Calculated properties

BaH<sub>2</sub>Ni<sub>3</sub>V<sub>2</sub>O<sub>10</sub> (R-3m, rhombohedral), substitutional iron impurity at the nickel site (Fe<sub>Ni</sub>), substituted fraction x = 1/6; PBEsol (remark: not the ground state); cell parameter a 5.801 angstrom; c-axis lattice parameter 20.73 angstrom; avg. dopant–NN distance (6 neighbors) 2.053 angstrom; per-atom volume change ΔV/V<sub>0</sub> 0.430 %
In3Ga5Al2As2Sb8 (Pm); r2SCAN; calculated density 5.244 g cm⁻³; ⟨d<sub>NN</sub>⟩ 2.625 angstrom; cell parameter a 7.599 angstrom; unit-cell edge length b 4.375 angstrom; c-axis lattice parameter 18.01 angstrom; conventional-cell β 98.21 °
SrTa3O6 (R3m), neutral Ta vacancy, 50-atom cell; BLYP; electronic DOS in a window of about ±0.4 eV centered on the Fermi energy 0.364 states/eV per atom
Al<sub>6</sub>NiCuRh<sub>4</sub> (C2/m, monoclinic); r2SCAN+rVV10; E<sub>f</sub> -0.89 eV atom⁻¹
Cu<sub>7</sub>CaO<sub>12</sub> (Im-3, cubic), neutral hydrogen interstitial (H<sub>i</sub>), 40-atom host supercell; PBEsol; electronic DOS in a window of about ±0.4 eV centered on the Fermi energy 0.493 states/eV per atom
Zn<sub>11</sub>CoMg (P-1, triclinic), substitutional indium impurity at the zinc site (InZn) (next to 1 Co, 2 Mg and 9 Zn), substituted fraction x = 1/22; r2SCAN; cell parameter a 5.079 angstrom; unit-cell edge length b 6.564 angstrom; c-axis lattice parameter 6.816 angstrom; avg. dopant–NN distance (12 neighbors) 2.858 angstrom; per-atom volume change ΔV/V<sub>0</sub> 2.879 %
(11-20)-oriented Ga<sub>2</sub>NiRh<sub>3</sub> surface (P-3m1, trigonal), 4.2 Å thick layer; MACE-MPA-0 (machine-learned potential); surface energy 1.59 J/m^2
germanium phosphide, neutral phosphorus on the germanium site (PGe) in a sheet, 48-atom host supercell; r2SCAN+D3(BJ)-ATM; calculated largest gap near E<sub>F</sub> 1.490 eV; calculated ε(lowest unoccupied) − ε(highest occupied) 0.000 eV
cubic CdO2 (Pa-3), N substituting for O, 1 in 16; revM11; calculated largest gap near E<sub>F</sub> 2.932 eV; calculated ε(lowest unoccupied) − ε(highest occupied) 0.000 eV; net μ<sub>spin</sub> per cell 1 Bohr magnetons; maximum atom-resolved spin moment 0.463 Bohr magnetons
strontium hafnate (Pnma, orthorhombic), substitutional yttrium impurity at the strontium site (YSr), substituted fraction x = 1/8; MACE-MPA-0 (machine-learned potential); energy of substitution -0.23 eV
Co<sub>2</sub>LaAsN (Cmcm, orthorhombic); MACE-MPA-0 (machine-learned potential); E<sub>f</sub> -0.77 eV atom⁻¹
(001)-oriented InAuTe<sub>2</sub> surface (I-42m, tetragonal), 13.8 Å thick layer; optPBE-vdW; IP 5.72 eV
TaCr<sub>3</sub>Ag<sub>2</sub>S<sub>8</sub> (R-3m, rhombohedral), neutral vacancy on the chromium sublattice (VCr), 28-atom host supercell; r2SCAN+rVV10 (remark: doubtful: the moment doesn't fit the electron count, so bands are partly filled on this k-mesh); net μ<sub>spin</sub> per cell 12.17 Bohr magnetons; maximum atom-resolved spin moment 2.908 Bohr magnetons
Zn<sub>3</sub>AuSr<sub>4</sub> (Pmm2, orthorhombic); PBEsol; electronic DOS in a window of about ±0.4 eV centered on the Fermi energy 0.791 states/eV per atom
indium(III) antimonide-I, substitutional tungsten impurity at the indium site (WIn), substituted fraction x = 1/16; TASK (remark: doubtful: the moment doesn't fit the electron count, so bands are partly filled on this k-mesh); calculated largest gap near E<sub>F</sub> 0.427 eV; calculated ε(lowest unoccupied) − ε(highest occupied) 0.000 eV [experiment: undoped InSb (zincblende, F-43m): band gap = 0.17 eV (300 K)]
SnZn<sub>2</sub>GeAs<sub>4</sub> (I-4, tetragonal); PBEsol; G<sub>VRH</sub> 35.12 GPa; VRH Young's modulus 89.06 GPa; highest Γ-point phonon frequency of the simulation cell 255.0 cm⁻¹; E<sub>mix</sub> (ref. ZnSnAs<sub>2</sub> and ZnGeAs<sub>2</sub>, both I-42d) 5.317 meV/atom; isotropic Poisson ratio (VRH) 0.268; isotropic aggregate V<sub>P</sub> 4.516 km s⁻¹